First-principles data

According to r2SCAN meta-GGA, Ce1 O2 Pr1 Te1 (No. 107) has a sizes of spin moments without the 4f moments of Pr (with spin-orbit coupling, Ce) of 0.88 μB and a net spin moment without the 4f moments of Pr (with spin-orbit coupling) of 0.99 μB per formula unit.